Q: What does DFT-HSE06 give for intermetallic AgAu4Al (Cmmm)?
A: The calculated band gap is 0.00 eV.

Q: What does DFT-HSE06 give for Cs3O8Te2Tl (P-3m1)?
A: The calculated band gap is 3.90 eV.

Task: estimate the r2SCAN+U result for cesium barium neptunium bromide (CsBaNpBr6) (P-31c).
Answer: calculated band gap 2.87 eV

Task: estimate the r2SCAN+rVV10 result for C18H10Cl2N4O4 (P-1).
Answer: calculated band gap 3.15 eV

Task: estimate the DFT-HSE06 result for intermetallic CoCu (R-3m).
Answer: calculated band gap 0.00 eV

Task: estimate the DFT-HSE06 result for Ba2La4CuPtO10 (Cmmm).
Answer: calculated band gap 3.33 eV

Task: estimate the DFT-HSE06 result for C44H24N4 (P-1).
Answer: calculated band gap 0.73 eV

Task: estimate the DFT-HSE06 result for cobalt telluride (Co2Te5) (C2/c).
Answer: calculated band gap 0.00 eV